Simulation summary

Crystal	Symmetry	System	Method	Remark	Result
bare (110)-oriented rutile GeO2 surface	-	etch step Cl2(g) → Cl (on 1 Ge) + Cl (on 1 O) (Cl2 breaking its Cl-Cl bond), computational cell spanning 1.07 nm² in the surface plane	r²SCAN+rVV10	not checked against measurements; sensitive to the slab's thickness	adsorption energy E_ads before reaction (negative = exothermic) -0.60 eV; energy of reaction (infinitely separated reactants to product) -0.74 eV
beta-Ga2O3 (010) (clean surface)	-	surface Ga atom (bonded to 3 O, and to Cl of the adsorbate; 0.1 Å below the adsorbate-free surface's top heavy atom; one of 2 alike) beside reacted MoO2Cl2 (split into ClMoO2 (on Ga and O) and Cl (on Ga)), surface coverage 0.73 nm⁻²	PBEsol ΔSCF on r²SCAN+rVV10 geometries	its lab check passed, but had no case like this; the surface is metastable, as it has a lower form; other products may be lower	Ga 2p3/2 core-level shift with respect to the substrate line 0.64 eV
cubic Sc2O3	Ia-3, cubic	aluminum–nitrogen defect pair (Al_Sc–N_O), charge +4, C1 symmetry, local vibrational mode: the highest of 6 found about its light atoms	HSE06 at r²SCAN's lattice	its lab check passed, but had no case like this	vibrational frequency in the harmonic approximation 1330 1/cm
bare (100) face of TiN	-	surface N atom (bonded to 5 Ti, and to Ti of the adsorbate; level with the adsorbate-free surface's top heavy atom) beside intact adsorbed TiF4, surface coverage 0.86 nm⁻²	r²SCAN+rVV10	-	shortest N-Ti bond distance 2.03 Å; longest N-Ti bond distance 2.20 Å; distance from surface N to the bonded Ti atom of the adsorbate 1.88 Å
amorphous indium gallium oxide with an atomic In:Ga ratio of 1:5	-	O atom (neighbours Ga at 1.87 Å (which has 3 O), Ga at 1.89 Å (5 O), In at 2.03 Å (5 O); 2.7 Å from the defect) at an O vacancy holding two H (charge 0; as two H on metals; the missing O was bonded to 3 Ga; nearest metals Ga at 1.9 Å, Ga at 1.9 Å, Ga at 2.1 Å, Ga at 3.1 Å and Ga at 3.6 Å)	DFT (r2SCAN)	not checked against measurements; a learned potential made the glass; with the core hole its sign may differ	initial-state O 1s core-level binding energy shift relative to the O average in the defect-free film -0.38 eV; initial-state contribution to the O 1s binding energy shift, referenced to the same atom with no defect present -0.45 eV
an As vacancy near the interface of Al2O3 on cation-terminated In0.5Ga0.5As(001)	-	2.0 Å into the In0.5Ga0.5As from interface 1, the upper cation-terminated (001) face of In0.5Ga0.5As against Al2O3, at a site bonded to 2 Ga + 2 In	DFT (r2SCAN)	one site in one model; shallow levels aren't counted; includes a wider rearrangement of the stack	sole stable charge state within the In0.5Ga0.5As band gap 1 e
3C-SiC	-	nitrogen in an interstitial position (N_i), 3C, q = -1, C1 defect symmetry	HSE06 at r²SCAN's lattice	-	d(N–C) at the defect 1.422 Å
PtAl2	Fm-3m, cubic	Bi in solid solution, rich limits from the elemental reference phases or the onset of spontaneous vacancy formation, neglecting secondary compound phases	DFT (r2SCAN)	this method missed its lab check	activation energy for Al-vacancy-mediated diffusion at equilibrium under Pt-rich conditions, referenced to the most stable site 1.55 eV; activation energy for Al-vacancy-mediated diffusion at equilibrium under Al-rich conditions, referenced to the most stable site 4.56 eV
hexagonal La2O3	-	lanthanum-site copper (Cu_La), μ_tot(q = +1) = 1 μB, μ_tot(q = 0) = 0 μB	hybrid DFT (HSE06)	it has rearranged away from the named sites; the same atoms are lower as another defect	generalised configuration coordinate offset ΔQ between the +1 and 0 charge states 3.72 amu^½ Å; maximum atomic displacement between charge states +1 and 0 0.21 Å
reaction Hf(CH3O)(MeCp)2(NH2)* → Hf(CH3O)(MeCp)2(NH)* + H* on Hf/N-terminated HfN(100)	-	-	harmonic transition-state theory on optB88-vdW//rev-vdW-DF2	the same calculation in rev-vdW-DF2 missed its lab check on barriers	log10 of the forward rate constant in s⁻¹ at 200 °C 0.0; log10 of the forward rate constant in s⁻¹ at 300 °C 2.2; log10 of the forward rate constant in s⁻¹ at 400 °C 3.8; log₁₀(k_−1/s⁻¹), reverse step, per site with θ = 1 for each reacting adsorbate, T = 300 °C -0.7
MoH2(a) + H(a) → MoH(a) + H2(a) on Mo5Si3(110) (Si-terminated)	-	-	optB88-vdW//rev-vdW-DF2	the same calculation in rev-vdW-DF2 missed its lab check; a much lower path may exist	barrier height from the separately adsorbed reactants 1.95 eV
S_O near the amorphous HfO2/MoS2 monolayer heterointerface	-	interface 1, depth 6.0 Å into a-HfO2, 3 hafnium neighbors	HSE06+D3(BJ)	one site in one model	net spin moment, q = +2 0.00 μB; shortest bond length of the S atom, to O, charge state +2 1.716 Å; intrinsic atomic orbital charge, S atom, q = +2 0.05 e
α-Al2O3	-	carbon–magnesium defect pair (C_Al–Mg_Al), charge -1, spin 1/2, about C1 symmetry, nucleus: Al with 6 O at 1.76 to 2.08 Å, 2.9 Å from the atom with the most spin	DD-PBE0 on HSE06 geometries	-	aluminum-27 nuclear quadrupole coupling eQV_zz/h -7.78 MHz; ∫(ρ↑ − ρ↓) dV over the atom's Voronoi cell 0.005 electrons
dehydrated a-SiO2 surface carrying free OH groups (1.4 per nm²) alongside strained, exposed Si atoms	-	Zr atom (bonded to 4 N, and to O of the surface) of intact adsorbed Zr(NEtMe)4, surface coverage 0.69 nm⁻²	PBEsol ΔSCF on r²SCAN+rVV10 geometries	its lab check passed, but had no case like this; one small patch, and a learned potential made the glass; the surface is metastable, as it has a lower form; its calibration, in a metal, may not carry over; at best metastable, as a reacted form is lower; less sure for a transition metal in a compound	Zr 3d5/2 binding energy (referenced to the vacuum level of the adsorbate-free surface, calibrated to one measured line) 185.84 eV
wurtzite GaN	P63mc	Ca on Ga's site next to interstitial Be, in its lowest form at each charge	DD-r²SCAN	not checked against measurements	relaxation volume for q = +1, EF at the VBM 16.6 Å3; relaxation volume for q = +1, EF at the CBM 22.7 Å3; biaxial strain coefficient of the formation energy ((001) plane, tensile strain positive) in charge state +1, Fermi energy at the valence-band maximum -359 meV/%; strain derivative of the defect formation energy for uniaxial stress along [100] (tensile strain positive), charge state +1, EF at the VBM, minimum over defect orientations -141 meV/%; maximum strain derivative of the defect formation energy over orientations, uniaxial tension along [100], charge state +1, Fermi level at the VBM -81 meV/%
amorphous gallium zinc oxide with an atomic Ga:Zn ratio of 5:1	-	Ga atom (bonded to 4 O; 3.51 Å from the defect) at an O vacancy (charge +2; the missing O was bonded to 2 Ga and 2 Zn; nearest metals Ga at 2.2 Å, Ga at 2.4 Å, Zn at 2.5 Å, Zn at 2.8 Å and Ga at 3.4 Å)	DFT (r2SCAN)	not checked against measurements; a learned potential made the glass; without the cell's charged background, about 0.2 eV higher per unit of positive charge; with the core hole its sign may differ	initial-state Ga 1s core-level binding energy shift relative to the Ga average in the defect-free film 0.27 eV; initial-state contribution to the Ga 1s binding energy shift, referenced to the same atom with no defect present 0.19 eV
a-InGaZnO4 (6.9 OH/nm²)	-	band of the O-H stretch of OH bonded to Ga (one mode per cell) at the reacting site before the step O-SiH3* + H2O → O-SiH2(OH)* + H2 (earlier: SiH3(NiPr2) binds at O-H and loses NiPr2 as HNiPr2), cell covering 1.2 square nanometres	r²SCAN+rVV10	not checked against measurements; one small patch, and a learned potential made the glass	infrared intensity per cell for polarization perpendicular to the surface 4.7 km/mol
4H polytype of SiC (P6₃mc) in which nitrogen occupies 0.781% of the silicon sites (3.8×10²⁰ dopants per cm³)	-	periodic supercell, dopant charge state q = 0, k site next to 4 C, undoped r2SCAN cell parameters, site point group Cs, SOC not included	TASK on r²SCAN geometries	not checked against measurements; another form is close in energy, and other methods may prefer it	theoretical first moment of the minority-spin N p-derived in-gap band, measured from the VBM 2.21 eV; theoretical onset of the minority-spin N p-derived gap state above the VBM 2.02 eV; theoretical top of the minority-spin-channel N p defect band in the gap, referenced to the VBM 2.31 eV; occupation of the minority-spin N p level in the band gap 0.0 %; percentage of the minority-spin N p in-gap level residing on the N atom 28 %
GaSb	F-43m, cubic	(111)[11-2] shear superimposed on a constant hydrostatic tensile stress of 2 GPa, other stress components relaxed, stress and strain relative to the hydrostatic state	DFT (r2SCAN)	not checked against measurements	theoretical strength in shear τth (first local maximum of the Cauchy stress) 4.26 GPa; γ_eng at τ_peak 35 %
Ge dangling bond (backed by three O) with added OH near the interface of nitrided GeO2 on Ge(001)	-	at a depth of 5.1 Å in amorphous GeO2 from interface 1	DFT (r2SCAN)	one site in one model; the defect moves or rebonds away from this site; the site was built around H, so may be tight; a lower structure may be missing; not checked against measurements	OH dissociation energy to the free OH radical, Fermi level at the valence-band edge of germanium 4.38 eV; binding energy (positive if bound) relative to a free OH radical, Fermi level at mid-gap of Ge 4.51 eV
gaseous MnCp(C2Me2)(CO)⁺	-	doublet, cation of: (2-butyne)(carbonyl)(cyclopentadienyl)manganese	ωB97M-V//ωB97X-D3(BJ)	a ground state's spin is unsure	electronic energy of the sextet relative to the doublet -0.19 eV; change in electronic energy from doublet to quartet -0.11 eV
GaP (space group F-43m) doped with 3.9×10²⁰ cm⁻³ O occupying 1.56% of the P sublattice	-	neutral dopants arranged periodically, fixed undoped r2SCAN cell, without spin-orbit interaction	LAK on r²SCAN geometries	not checked against measurements	doped-to-undoped conduction band velocity ratio at the filling level for one electron per dopant, corrected for supercell band folding 0.93; unfolded conduction-band spectral weight at the Fermi level expected for one electron per dopant 94 %; contribution of oxygen orbitals to the conduction band at the hypothetical Fermi surface for one electron per dopant 0.6 %; host CB weight on the substitution site before doping (at EF for one electron per dopant) 0.6 %
sphalerite (ZnS)	-	zinc-site hafnium (Hf_Zn)	hybrid DFT (HSE06)	-	most positive stable charge 2 e; minimum stable charge state 0.00 e
elementary step NbCl5* → NbCl4* + Cl* on the Si termination of NbSi2(10-12) at 5.2 nm⁻² I precoverage	-	1.53 nm² of surface per periodic cell	r²SCAN+rVV10//rev-vdW-DF2	the same calculation in rev-vdW-DF2 missed its lab check on clean surfaces' barriers; any barrier to entering the layer is left out; only an estimate, as no saddle converged	apparent activation barrier, referenced to the gas-phase reactant -0.62 eV
amorphous Ga-Zn oxide (Ga:Zn = 1:5)	-	Zn atom (bonded to 4 O; 3.03 Å from the defect) at interstitial H (charge -1; as H on metal; nearest metals Zn at 1.7 Å, Ga at 1.8 Å, Zn at 2.2 Å, Zn at 3.0 Å and Zn at 3.1 Å)	HSE06 on r²SCAN geometries	such values missed their lab check; a learned potential made the glass; usually not the lowest form at this charge	C_Q(⁶⁷Zn) 14.6 MHz
Se vacancy with added F near the interface of h-BN on monolayer WSe2	-	1.6 Å from interface 1, on the WSe2 monolayer side	TASK	one site in one model; shallow levels aren't counted; includes a wider rearrangement of the stack	stable charge state with the Fermi level at the VBM of monolayer WSe2 1 e; net charge of the most stable defect state when the Fermi level is aligned with the CBM of the WSe2 monolayer 0.00 e
Ru(tmm)(CO)2 adsorbed on Al/Ru-terminated RuAl(110)	-	tmm: trimethylenemethane	r²SCAN+rVV10//rev-vdW-DF2	the same calculation in rev-vdW-DF2 missed its lab check; the slab's lower magnetic state isn't used	energy of formation from Ru(s), CH4(g), H2O(g) and H2(g) 5.73 eV
Ru(CO)5* → Ru(CO)4* + CO* on Ru(0001)	-	-	r²SCAN+rVV10//rev-vdW-DF2	this method puts whole depositions too far uphill; a ligand is bound by another atom than usual	ΔrE for separately adsorbed species -0.18 eV
gas-phase conversion of TiCl3F to TiCl2F2 via protonolysis by HF with release of HCl	-	-	r²SCAN-D4//ωB97X-D3(BJ)	the same calculation in ωB97M-V missed its lab check on transition metals' reaction enthalpies	enthalpy change of the reaction at 298 K -28.2 kJ/mol
parallel bilayer ZnI2 (CdI2 prototype) in the eclipsed AA stacking AbC AbC	-	stacking order: bottom → top, anions: uppercase	r²SCAN+rVV10	rough, as the fitted sliding curve is poor	interlayer shear frequency ωS in the rigid-layer model 11.8 1/cm
aqueous [FeCl2(OH)(H2O)2]⁻	-	trigonal bipyramidal, quintet	ωB97M-V/SMD//B3LYP-D4 with 12 explicit outer waters	-	sum of IAO charges on the outer-shell water molecules -0.20 e
interstitial hydrogen near the interfaces of SiO2 with the two polar faces of 4H-SiC (model 3)	-	0.1 Å into the amorphous SiO2 from interface 2, the C face, (000-1), of 4H-SiC against SiO2, bonded to 1 C at charge +1, bonded to 1 Si at charge -1, Fermi level at the VBM of 4H-SiC, against H2 molecules	hybrid DFT (HSE06)	one site in one model; not checked against measurements	defect formation energy in charge state +1 -0.77 eV; defect formation energy in charge state 0 2.27 eV